{"formula": "amorphous InGaZnO₄ cooled from the melt at 3 K/ps", "case": "nearest metal to an H on metal at an O vacancy holding two H (charge 0)", "xc": "LAK on r²SCAN geometries", "remark": "such values missed their lab check; a learned potential made the glass", "site-averaged magnitude of the ⁶⁷Zn NMR quadrupolar coupling C_Q (4 such Zn sites) [MHz]": 24.0, "lowest absolute value of C_Q(⁶⁷Zn) across 4 Zn-occupied sites [MHz]": 14.1, "4-site maximum of the magnitude of C_Q = eQV_zz/h for Zn-67 where the atom in question is Zn [MHz]": 40.8, "standard deviation (1σ) of the magnitude of the ⁶⁷Zn quadrupolar coupling constant C_Q over 4 Zn sites [MHz]": 11.6}
{"formula": "amorphous In-Zn oxide (In:Zn = 1:5)", "case": "metal with a share of the trapped electrons at an O vacancy holding one H (charge -1; with two electrons trapped on metals)", "xc": "LAK on r²SCAN geometries", "remark": "such values missed their lab check; a learned potential made the glass; most sites may ionize in a larger cell; most sites are probably less stable than at charge +1", "site-averaged magnitude of the ⁶⁷Zn NMR quadrupolar coupling C_Q (6 such Zn sites) [MHz]": 29.4, "lowest absolute value of C_Q(⁶⁷Zn) across 6 Zn-occupied sites [MHz]": 15.0, "6-site maximum of the magnitude of C_Q = eQV_zz/h for Zn-67 where the atom in question is Zn [MHz]": 39.8, "standard deviation (1σ) of the magnitude of the ⁶⁷Zn quadrupolar coupling constant C_Q over 6 Zn sites [MHz]": 9.0}
{"formula": "amorphous In-Zn-O with In:Zn = 1:3", "case": "nearest metal to an H on metal at interstitial H (charge -1)", "xc": "DFT (r2SCAN)", "remark": "such values missed their lab check; a learned potential made the glass; some sites include a lasting rearrangement of the glass; most sites probably have a lower form", "site-averaged magnitude of the ⁶⁷Zn NMR quadrupolar coupling C_Q (15 such Zn sites) [MHz]": 15.5, "lowest absolute value of C_Q(⁶⁷Zn) across 15 Zn-occupied sites [MHz]": 7.3, "15-site maximum of the magnitude of C_Q = eQV_zz/h for Zn-67 where the atom in question is Zn [MHz]": 22.6, "standard deviation (1σ) of the magnitude of the ⁶⁷Zn quadrupolar coupling constant C_Q over 15 Zn sites [MHz]": 3.8, "size of the quadrupole coupling C_Q of ⁶⁷Zn (mean over the 10 sites where it's bonded to 3 O and 1 H) [MHz]": 15.0, "size of the quadrupole coupling C_Q of ⁶⁷Zn (mean over the 4 sites where it's bonded to 4 O and 1 H) [MHz]": 17.1}